Calculated properties

| compound | case | method | remark | result |
|---|---|---|---|---|
| amorphous indium gallium oxide with an atomic In:Ga ratio of 1:2 | O atom (bonded to 1 In and 2 Ga; 3.25 Å from the defect) at an O vacancy (charge 0; the missing O was bonded to 1 In and 2 Ga; nearest metals In at 1.7 Å, Ga at 1.8 Å, Ga at 2.8 Å, Ga at 3.1 Å and In at 3.3 Å) | r2SCAN | such values missed their lab check; a learned potential made the glass; includes a lasting rearrangement of the glass | ¹⁷O quadrupole coupling C_Q (eQV_zz/h) 5.76 MHz; asymmetry parameter of the nuclear quadrupole interaction 0.36 |
| amorphous gallium zinc oxide with an atomic Ga:Zn ratio of 1:1 | O atom (bonded to 1 Ga and 3 Zn at 1.86 to 2.08 Å), defect-free, quenched sample 6 | r2SCAN with semicore states | such values missed their lab check; a learned potential made the glass | ¹⁷O quadrupole coupling C_Q (eQV_zz/h) -2.07 MHz |
| amorphous In-Ga-Zn oxide (In:Ga:Zn = 4:2:3) | O atom (bonded to 2 Ga and 2 Zn; 3.05 Å from the defect) at an O vacancy holding one H (charge -1; as H on metal; the missing O was bonded to 2 In and 2 Zn; nearest metals In at 1.7 Å, In at 2.1 Å, Zn at 2.3 Å, Zn at 2.3 Å and In at 3.2 Å) | r2SCAN | such values missed their lab check; a learned potential made the glass; metals trap two of the electrons, and in HSE06 such forms are almost never as stable as charge +1; the sign means little, as η is near 1 | ¹⁷O quadrupole coupling C_Q (eQV_zz/h) -2.75 MHz; asymmetry parameter of the nuclear quadrupole interaction 0.99 |
| amorphous In-Zn oxide (In:Zn = 1:5) | O atom (bonded to 4 Zn; 3.22 Å from the defect) at an O vacancy holding one H (charge +1; as H on metal; the missing O was bonded to 4 Zn; nearest metals Zn at 1.9 Å, Zn at 2.0 Å, Zn at 2.1 Å, Zn at 2.1 Å and Zn at 3.5 Å) | r2SCAN | such values missed their lab check; a learned potential made the glass | ¹⁷O quadrupole coupling C_Q (eQV_zz/h) 1.36 MHz; asymmetry parameter of the nuclear quadrupole interaction 0.84 |
| amorphous In-Zn oxide (In:Zn = 5:1) | O atom (bonded to 4 In; 2.89 Å from the defect) at an O vacancy holding one H (charge +1; as H on metal; the missing O was bonded to 3 In; nearest metals In at 1.9 Å, In at 2.0 Å, In at 2.1 Å, In at 3.6 Å and In at 3.7 Å) | r2SCAN | such values missed their lab check; a learned potential made the glass | ¹⁷O quadrupole coupling C_Q (eQV_zz/h) 4.85 MHz; asymmetry parameter of the nuclear quadrupole interaction 0.11 |
| amorphous 1:1:2 indium-gallium-zinc oxide | O atom (neighbours Zn at 2.03 Å (which has 4 O), In at 2.11 Å (6 O), Ga at 2.15 Å (5 O), In at 2.31 Å (4 O), Zn at 2.45 Å (5 O); 3.26 Å from the defect) at an O vacancy holding one H (charge -1; as H on metal; the missing O was bonded to 1 In, 1 Ga and 2 Zn; nearest metals In at 2.0 Å, Zn at 2.0 Å, Zn at 2.1 Å, Ga at 2.2 Å and Zn at 3.4 Å) | r2SCAN | such values missed their lab check; a learned potential made the glass; metals trap two of the electrons, and in HSE06 such forms are almost never as stable as charge +1 | ¹⁷O quadrupole coupling C_Q (eQV_zz/h) 2.89 MHz; asymmetry parameter of the nuclear quadrupole interaction 0.39 |
| amorphous gallium zinc oxide with an atomic Ga:Zn ratio of 5:1 | O atom (bonded to 2 Ga and 1 Zn at 1.81 to 2.02 Å), defect-free, quenched sample 3 | LAK on r2SCAN geometries | such values missed their lab check; a learned potential made the glass | ¹⁷O quadrupole coupling C_Q (eQV_zz/h) 3.81 MHz |
| amorphous indium gallium oxide with an atomic In:Ga ratio of 2:1 | O atom (bonded to 2 In and 1 Ga; 3.25 Å from the defect) at an O vacancy holding two H (charge +2; as one H on metal and a hydroxyl; the missing O was bonded to 1 In and 2 Ga; nearest metals Ga at 1.8 Å, Ga at 2.0 Å, In at 2.6 Å, In at 3.3 Å and In at 3.3 Å) | LAK on r2SCAN geometries | such values missed their lab check; a learned potential made the glass; includes a lasting rearrangement of the glass | ¹⁷O quadrupole coupling C_Q (eQV_zz/h) 4.67 MHz |
| amorphous 1:2:1 indium-gallium-zinc oxide | O atom (bonded to 1 In and 2 Ga; 3.39 Å from the defect) at interstitial H (charge -1; as a hydroxyl; nearest metals Zn at 2.5 Å, Zn at 2.5 Å, Ga at 2.6 Å, Ga at 2.6 Å and Ga at 2.9 Å) | r2SCAN | such values missed their lab check; a learned potential made the glass; metals trap two of the electrons, and in HSE06 such forms are almost never as stable as charge +1; includes a lasting rearrangement of the glass | ¹⁷O quadrupole coupling C_Q (eQV_zz/h) 4.85 MHz; asymmetry parameter of the nuclear quadrupole interaction 0.88 |
| amorphous indium gallium oxide with an atomic In:Ga ratio of 1:1 | O atom (bonded to 3 In and 1 Ga; 3.18 Å from the defect) at an O vacancy (charge 0; the missing O was bonded to 2 In and 1 Ga; nearest metals Ga at 1.6 Å, In at 2.0 Å, In at 2.3 Å, In at 3.6 Å and In at 3.7 Å) | r2SCAN | such values missed their lab check; a learned potential made the glass | ¹⁷O quadrupole coupling C_Q (eQV_zz/h) 1.24 MHz; asymmetry parameter of the nuclear quadrupole interaction 0.74 |
| amorphous 2:1:3 indium-gallium-zinc oxide | O atom (bonded to 2 In and 2 Zn; 3.93 Å from the defect) at interstitial H (charge +1; as a hydroxyl; nearest metals Zn at 2.4 Å, In at 2.7 Å, In at 2.7 Å, Zn at 2.9 Å and Zn at 3.0 Å) | HSE06 on r2SCAN geometries | such values missed their lab check; a learned potential made the glass | ¹⁷O quadrupole coupling C_Q (eQV_zz/h) -1.98 MHz |
| amorphous 2:1:2 indium-gallium-zinc oxide | O atom (bonded to 2 In and 1 Zn; 3.34 Å from the defect) at an O vacancy (charge +2; the missing O was bonded to 3 In; nearest metals In at 2.3 Å, In at 2.4 Å, In at 2.5 Å, Zn at 3.2 Å and In at 3.4 Å) | r2SCAN | such values missed their lab check; a learned potential made the glass; includes a lasting rearrangement of the glass | ¹⁷O quadrupole coupling C_Q (eQV_zz/h) 4.47 MHz; asymmetry parameter of the nuclear quadrupole interaction 0.41 |